Calculated properties

HISS gives a Si dangling bond (backed by three Si, a centre of the Pb family) with added OH near the interface of SiO2 layer on Si0.75Ge0.25(110) strained to match silicon in-plane (z = 0.8 Å into Si0.75Ge0.25, with z = 0 at interface 2) (remark: one site in one model; shallow levels aren't counted; a lower structure may be missing) a stable charge state across the Si0.75Ge0.25 band gap of 0.00 e.